| Crystal | Space group | Functional | Result |
|---|---|---|---|
| LuGa2N3 | Imm2, orthorhombic | SevenNet-0+D3(BJ) (machine-learned potential) | volume 13.1 Å³/atom |
| La2Ag2SiZn | P3m1, trigonal | optB88-vdW | density of states within about 0.2 eV of the Fermi level 0.894 states/eV per atom |